Simulation summary

## Mo (110), bare, bis(ethylbenzene)molybdenum adsorbed on a full inhibitor layer of bis(dimethylamino)dimethylsilane (bound by SiMe2(NMe2)2 → SiC6H17N2* + ½ H2; 2.0 per nm²), less one molecule per cell,, slab cell with a surface area of 1.54 nm²
rev-vdW-DF2//r2SCAN+rVV10 results
remark: not checked against measurements; a structure isn't fully relaxed
molecular adsorption energy (negative if bound): -1.71 eV